{"compound": "O-terminated TiN(111) with 1 ML O on the sites of the next N layer and H on 1/3 of the O atoms", "system": "reaction O-H* + Ru(C6H6)(chd) → O-Ru(chd)(C6H6·H)* (Ru(C6H6)(chd) = (benzene)(1,3-cyclohexadiene)ruthenium), in-plane cell area 0.93 nm², pressure of the gas 10 Pa", "method": "transition-state theory on r2SCAN+rVV10", "remark": "this method missed its lab check on sticking probabilities; the product can fall back, so it assumes a further step that takes 1 s; with estimated vibrations", "log10 of the net turnover frequency in s⁻¹ at 150 °C, neglecting competing reactions": -24.2, "log10 of the net turnover frequency in s⁻¹ at 250 °C, neglecting competing reactions": -22.4, "log10 of the net turnover frequency in s⁻¹ at 350 °C, neglecting competing reactions": -21.1, "log10 of the net turnover frequency in s⁻¹ at 450 °C, neglecting competing reactions": -20.2}
{"compound": "clean (0001) facet of Ru", "system": "reaction HfCp2Me2 → C12H15Hf* + H* (by C-H scission; HfCp2Me2 = bis(cyclopentadienyl)dimethylhafnium) at a full inhibitor layer of butanal (bound by butanal → C4H7O* + ½ H2; 3.8 per nm²), less one molecule per cell,, in-plane cell area 1.57 nm², pressure of the gas 10 Pa", "method": "transition-state theory on optB88-vdW//r2SCAN+rVV10", "remark": "not checked against measurements; an unconfirmed saddle; assumes that the H is carried off; with estimated vibrations", "log10 of the net turnover frequency in s⁻¹ at 150 °C, neglecting competing reactions": 4.1, "log10 of the net turnover frequency in s⁻¹ at 250 °C, neglecting competing reactions": 3.8, "log10 of the net turnover frequency in s⁻¹ at 350 °C, neglecting competing reactions": 2.9}
{"compound": "bare W(110)", "system": "reaction HfCp(OMe)3 → Hf(C5H5)(OMe)2* + OMe* (HfCp(OMe)3 = (cyclopentadienyl)trimethoxohafnium) at a full inhibitor layer of butanethiol (bound by BuSH → C4H9S* + ½ H2; 6.1 per nm²), less one molecule per cell,, 1.48 nm² cell, gas at 10 Pa", "method": "transition-state theory on rev-vdW-DF2//r2SCAN+rVV10", "remark": "not checked against measurements; from a constrained structure, not a true saddle; the final products' energy is unknown; the inhibitors move aside, over an unknown barrier; the reference layer relaxed to a lower form; with estimated vibrations", "log10 of the net turnover frequency in s⁻¹ at 150 °C, neglecting competing reactions": -48.4, "log10 of the net turnover frequency in s⁻¹ at 250 °C, neglecting competing reactions": -40.4, "log10 of the net turnover frequency in s⁻¹ at 350 °C, neglecting competing reactions": -34.9}
{"compound": "(001)-oriented monoclinic HfO2 with an aminated surface of 3.8 NH2 bridges and 3.8 OH bridges per nm²", "system": "reaction O-H* + SiMe3(NMe2) → O-SiMe3* + HNMe2 (SiMe3(NMe2) = (dimethylamino)trimethylsilane), in-plane cell area 1.06 nm², pressure of the gas 10 Pa", "method": "transition-state theory on ωB97M-V//r2SCAN+rVV10", "remark": "r2SCAN+rVV10 missed its lab check on sticking probabilities; an approximate top, which may be no true saddle; the slab has a lower form; with estimated vibrations", "log10 of the net turnover frequency in s⁻¹ at 150 °C, neglecting competing reactions": -18.4, "log10 of the net turnover frequency in s⁻¹ at 250 °C, neglecting competing reactions": -15.5, "log10 of the net turnover frequency in s⁻¹ at 350 °C, neglecting competing reactions": -13.5, "log10 of the net turnover frequency in s⁻¹ at 450 °C, neglecting competing reactions": -12.1}
{"compound": "α-cristobalite SiO2(101) surface with a single-silanol density of 4.9 nm⁻²", "system": "reaction O-H* + Hf(NEtMe)4 → O-Hf(NEtMe)3* + HNEtMe (Hf(NEtMe)4 = tetrakis(ethylmethylamido)hafnium), in-plane cell area 1.63 nm², pressure of the gas 10 Pa", "method": "transition-state theory on rev-vdW-DF2//r2SCAN+rVV10", "remark": "this method missed its lab check on sticking probabilities; an upper limit; no saddle was found", "log10 of the net turnover frequency in s⁻¹ at 150 °C, neglecting competing reactions": 4.1, "log10 of the net turnover frequency in s⁻¹ at 250 °C, neglecting competing reactions": 4.1, "log10 of the net turnover frequency in s⁻¹ at 350 °C, neglecting competing reactions": 4.0, "log10 of the net turnover frequency in s⁻¹ at 450 °C, neglecting competing reactions": 4.0}
{"compound": "Si(100)(2×1) saturated with one NH2/H pair per dimer (all NH2 on one side of the row)", "system": "reaction [C4H9S]* + Ru(EtCp)2 → EtCp* + [C4H9S]Ru(EtCp) (Ru(EtCp)2 = bis(ethylcyclopentadienyl)ruthenium) at a full inhibitor layer of butanethiol (bound by BuSH + NH2* → C4H9S* + NH3; 3.4 per nm²), less one molecule per cell,, in-plane cell area 1.18 nm², pressure of the gas 10 Pa", "method": "transition-state theory on r2SCAN+rVV10", "remark": "not checked against measurements; a higher saddle may lie on the way; crowded by its periodic images; from a constrained structure, not a true saddle; with estimated vibrations", "log10 of the net turnover frequency in s⁻¹ at 150 °C, neglecting competing reactions": -37.0, "log10 of the net turnover frequency in s⁻¹ at 250 °C, neglecting competing reactions": -30.6, "log10 of the net turnover frequency in s⁻¹ at 350 °C, neglecting competing reactions": -26.2}
{"compound": "amorphous Si3N4 with F and NH surface densities of 4.3 and 4.3 nm⁻², respectively", "system": "reaction N-H* + RuCp2 → N-Ru(C5H5)* + CpH (RuCp2 = bis(cyclopentadienyl)ruthenium), in-plane cell area 1.16 nm², pressure of the gas 10 Pa", "method": "transition-state theory on r2SCAN+rVV10", "remark": "this method missed its lab check on sticking probabilities; a higher saddle may lie on the way; its edge-sharing tetrahedra may be unusually reactive; one patch of a glass that a learned potential made; the product can fall back, so it assumes a further step that takes 1 s; the slab has a lower form", "log10 of the net turnover frequency in s⁻¹ at 150 °C, neglecting competing reactions": -23.5, "log10 of the net turnover frequency in s⁻¹ at 250 °C, neglecting competing reactions": -19.0, "log10 of the net turnover frequency in s⁻¹ at 350 °C, neglecting competing reactions": -15.1, "log10 of the net turnover frequency in s⁻¹ at 450 °C, neglecting competing reactions": -12.5}
{"compound": "a-Al2O3 with a surface OH coverage of 7.2 per nm²", "system": "reaction [C2H3O2]* + Mo(PhEt)2 → [C2H3O2]Mo(PhEt)* + PhEt (Mo(PhEt)2 = bis(ethylbenzene)molybdenum) at a full inhibitor layer of acetic acid (bound by AcOH + OH* → C2H3O2* + H2O; 5.4 per nm²), in-plane cell area 1.11 nm², pressure of the gas 10 Pa", "method": "transition-state theory on r2SCAN+rVV10", "remark": "not checked against measurements; an unconfirmed saddle; one patch of a glass that a learned potential made; the reference layer relaxed to a lower form; the slab has a lower form; with estimated vibrations", "log10 of the net turnover frequency in s⁻¹ at 150 °C, neglecting competing reactions": -9.8}
{"compound": "hydroxylated (0001) surface of hexagonal La2O3 with 10.0 OH groups per nm²", "system": "reaction Ru(tmm)(CO)3 → Ru(tmm)(CO)2* + CO (Ru(tmm)(CO)3 = tricarbonyl(trimethylenemethane)ruthenium) at a full inhibitor layer of butanethiol (bound by BuSH + OH* → C4H9S* + H2O; 5.8 per nm²), less one molecule per cell,, in-plane cell area 1.20 nm², pressure of the gas 10 Pa", "method": "transition-state theory on HSE06-D3(BJ)//r2SCAN+rVV10", "remark": "not checked against measurements; from a constrained structure, not a true saddle; the final products' energy is unknown; the slab has a lower form; the surface has many forms, and lower ones may exist; with estimated vibrations", "log10 of the net turnover frequency in s⁻¹ at 150 °C, neglecting competing reactions": -41.8, "log10 of the net turnover frequency in s⁻¹ at 250 °C, neglecting competing reactions": -34.0, "log10 of the net turnover frequency in s⁻¹ at 350 °C, neglecting competing reactions": -28.8}
{"compound": "amorphous MoO3, OH coverage 4.1 nm⁻² (native MoOx model)", "system": "reaction O-H* + MoO2Cl2 → O-MoO2Cl* + HCl at a full inhibitor layer of acetic acid (bound by AcOH + OH* → C2H3O2* + H2O; 4.1 per nm²), less one molecule per cell,, in-plane cell area 1.46 nm², pressure of the gas 10 Pa", "method": "transition-state theory on HSE06-D3(BJ)//r2SCAN+rVV10", "remark": "not checked against measurements; a structure isn't fully relaxed; from a constrained structure, not a true saddle; one patch of a glass that a learned potential made; the reference layer relaxed to a lower form; with estimated vibrations", "log10 of the net turnover frequency in s⁻¹ at 250 °C, neglecting competing reactions": 2.5, "log10 of the net turnover frequency in s⁻¹ at 400 °C, neglecting competing reactions": 1.7, "log10 of the net turnover frequency in s⁻¹ at 550 °C, neglecting competing reactions": 1.2}
{"compound": "a-Ta2O5 with a surface OH coverage of 4.7 per nm²", "system": "reaction [C4H10O3P]* + Ru(tmm)(CO)3 → [C4H10O3P]Ru(tmm)(CO)2* + CO (Ru(tmm)(CO)3 = tricarbonyl(trimethylenemethane)ruthenium) at a full inhibitor layer of butylphosphonic acid (bound by BuPO3H2 + OH* → PC4H10O3* + H2O; 4.7 per nm²), in-plane cell area 1.27 nm², pressure of the gas 10 Pa", "method": "transition-state theory on HSE06-D3(BJ)//r2SCAN+rVV10", "remark": "not checked against measurements; a higher saddle may lie on the way; from a constrained structure, not a true saddle; one patch of a glass that a learned potential made; the separated products may be too high; the slab has a lower form; with estimated vibrations", "log10 of the net turnover frequency in s⁻¹ at 150 °C, neglecting competing reactions": -30.5, "log10 of the net turnover frequency in s⁻¹ at 250 °C, neglecting competing reactions": -24.8, "log10 of the net turnover frequency in s⁻¹ at 350 °C, neglecting competing reactions": -21.0}
{"compound": "clean (111) facet of Cu", "system": "reaction [C8H17O3P]H* + HfCp(NMe2)3 → [C8H17O3P]Hf(C5H5)(NMe2)2* + HNMe2 (HfCp(NMe2)3 = (cyclopentadienyl)tris(dimethylamido)hafnium) at a full inhibitor layer of octylphosphonic acid (bound by OctPO3H2 → PC8H18O3* + ½ H2; 5.4 per nm²), less one molecule per cell,, in-plane cell area 1.48 nm², pressure of the gas 10 Pa", "method": "transition-state theory on optB88-vdW//r2SCAN+rVV10", "remark": "not checked against measurements; a structure isn't fully relaxed; from a constrained structure, not a true saddle; the final products' energy is unknown; the reference layer relaxed to a lower form; the top may be a constrained point on the way into the layer; with estimated vibrations", "log10 of the net turnover frequency in s⁻¹ at 150 °C, neglecting competing reactions": -42.6, "log10 of the net turnover frequency in s⁻¹ at 250 °C, neglecting competing reactions": -35.0, "log10 of the net turnover frequency in s⁻¹ at 350 °C, neglecting competing reactions": -29.8}
{"compound": "OH-terminated a-WO3 (4.1 OH/nm²) as a model for tungsten native oxide", "system": "reaction Ru(EtCp)(dmpd) → C14H19Ru* + H* (by C-H scission; Ru(EtCp)(dmpd) = (2,4-dimethylpentadienyl)(ethylcyclopentadienyl)ruthenium), in-plane cell area 1.46 nm², pressure of the gas 10 Pa", "method": "transition-state theory on rev-vdW-DF2//r2SCAN+rVV10", "remark": "this method missed its lab check on sticking probabilities; a by-product's leaving isn't counted; an upper limit; from a constrained structure, not a true saddle; its electronic state is in doubt; one patch of a glass that a learned potential made; the product can fall back, so it assumes a further step that takes 1 s; with estimated vibrations", "log10 of the net turnover frequency in s⁻¹ at 150 °C, neglecting competing reactions": -16.9, "log10 of the net turnover frequency in s⁻¹ at 250 °C, neglecting competing reactions": -16.4, "log10 of the net turnover frequency in s⁻¹ at 350 °C, neglecting competing reactions": -16.1, "log10 of the net turnover frequency in s⁻¹ at 450 °C, neglecting competing reactions": -15.9}